compound, space group, system, theory, remark, result
ZrTiAu8, P4/m, -, DFT (PBEsol), without LO-TO splitting, maximum zone-center phonon frequency (no LO-TO splitting) 209 1/cm
Mg2Zn2S3Te, Amm2, -1.2% uniaxial strain along [010], r2SCAN meta-GGA, without LO-TO splitting, maximum zone-center phonon frequency (no LO-TO splitting) 389 1/cm
RbPtO6Cl, P312, -0.5% uniaxial strain along [0001], optB88-vdW, -, strain-induced change in total energy 0.072 meV atom⁻¹; axial stress under uniaxial loading (tensile positive) -0.317 GPa
tetradymite Bi2Te2S, -, +3.6% shear strain between [11-20] and [0001], r²SCAN+rVV10, without LO-TO splitting, maximum zone-center phonon frequency (no LO-TO splitting) 204 1/cm
W6RhNi, Pm-3, -, MACE-MPA-0 (machine-learned potential), -, longitudinal wave velocity of the polycrystalline aggregate 4.935 km s⁻¹; aggregate shear-wave velocity VS 2.452 km s⁻¹; elastic Debye temperature θD 332.3 K
Mn2Co3Tl, Cmmm, on the lattice of Mn2Co3Al, r2SCAN meta-GGA, -, nearest-neighbor distance averaged over all atoms 2.382 Å; average Tl-site bond length (14 nearest neighbors) 2.649 Å
Mg2H2O3, P-3m1, -, rVV10, -, lowest optical-branch frequency at the BZ center (negative for an imaginary mode) 138.9 1/cm
TiTaWAl, F-43m, -, DFT-LDA, doubtful, ⟨vF⟩ 2.147 10⁵ m/s